Calculated properties

Q: What does r2SCAN + dilute-defect thermodynamics give for a Si interstitial in molybdenum disilicide (MoSi2) (I4/mmm) (interstitial void site, not a split interstitial, lowest-energy configuration found) (remark: not checked against measurements; may not be converged with the cell's size)?
A: The effective formation energy at 300 °C in the stoichiometric crystal is 5.07 eV, the apparent defect formation energy at 300 °C, 0.2 at.% excess Mo is 6.84 eV and the apparent defect formation energy at 300 °C, 0.2 at.% excess Si is 3.87 eV.